Computed values

Within r2SCAN, Y2FeSn6 (space group Cmmm) is found to have a cell volume per atom of 25 Å3/atom.

Within r2SCAN, Co2MnAl (space group Fm-3m) is found to have a cell volume per atom of 11 Å3/atom.

Within r2SCAN, Mg4RhPd3 (space group R-3m) is found to have a cell volume per atom of 15 Å3/atom.

Within r2SCAN+rVV10, C13H11NO3S (space group P-1) is found to have a cell volume per atom of 10 Å3/atom.